According to DD-r²SCANH+SOC, Cu2Ga2Se3Te [C2] has a computed smallest direct gap of 1.144 eV.
According to HSE06, MnPtZr [No. 129] (remark: not the ground state) has a lowest optical phonon at the zone centre (negative if imaginary) of 71.15 cm⁻¹.
According to PBEsol, HfS4Sr2 [No. 55] (uniaxially strained by -0.5% along [010]) (remark: without LO-TO splitting) has a highest zone-center phonon frequency of 331 cm-1.
At the r2SCAN level, ordered GaP0.5Sb0.5 [No. 160] (uniaxially strained by -2.4% along [0001]) shows a density of states within about 0.2 eV of the Fermi level of 0.019 states/eV per atom, an energy relative to the unstrained cell of 5.938 meV/atom and a uniaxial stress, positive in tension of -3.243 GPa.
At the r2SCAN level, O5PbTi2 [No. 5] (remark: without LO-TO splitting) shows a highest zone-center phonon frequency of 815 cm-1.
According to rev-vdW-DF2, CuPdSnZn [No. 119] has a computed band gap of 0.00 eV.
According to EAM (force field), Fe5W3 [No. 123] (under an applied pressure of 1.5 GPa) has a lowest optical phonon at the zone centre (negative if imaginary) of 76.79 cm⁻¹.
At the r2SCAN level, Al2BGa2P5 [No. 160] (remark: doubtful) shows a static dielectric constant of 10.4.